- In2GeSTe2 [I4mm], (110) surface, 5.9 Å film: LDA (remark: doubtful) average DOS within approximately ±0.2 eV of the Fermi level 0.381 states/eV per atom
- MgCd3SeTe3 [P3m1]: r2SCAN theoretical maximum gap around the Fermi energy 1.040 eV, theoretical energy gap between occupied and unoccupied states 1.040 eV
- Pt3TeS2Se3 [P3m1], neutral Pt-on-Se antisite (site 2 of 3), 36-atom cell: BEEF-vdW average DOS within approximately ±0.4 eV of the Fermi level 0.259 states/eV per atom
- Bi3AsS3(0 1 0) surface [P2_1/m], 10.3 Å film: PBEsol ionisation energy 4.7 eV
- Ti2NiAu [P4mm], (110) surface, 11.1 Å film: BEEF-vdW WF 4.5 eV
- Sn2GeSi [Ama2], (010) surface, 12.1 Å film, hydrogen-capped: HISS theoretical direct band gap 0.900 eV
- IrRhNiAl3 [P3m1], Si substituting for Al (next to 3 Ir, 2 Ni and 3 Rh), 1 in 18: r2SCAN substitution energy E_sub 0.9 eV
- Ti3AsSe3(10-10) surface [P6_3/m], 8.5 Å film: HSE06 theoretical Eg 0.0 eV
- SrPtSb [P-6m2], neutral interstitial hydrogen atom, 24-atom cell, from the pure elements: MACE-MPA-0 (machine-learned potential) formation enthalpy -0.2 eV
- Ga2B5P6Sb [R3m], neutral phosphorus-site vacancy (site 6 of 6), 42-atom cell, from the pure elements: LDA (remark: doubtful: it includes the strain energy of another functional's geometry) formation enthalpy 1.8 eV
- IrCo11 [P-6m2]: r2SCAN (remark: doubtful: it includes the strain energy of another functional's geometry) E_f 0.0 eV atom⁻¹
- TiFeCo4 [F-43m], gold incorporated on the cobalt sublattice, 1 in 16: PBEsol (remark: doubtful) substitution energy E_sub 1.1 eV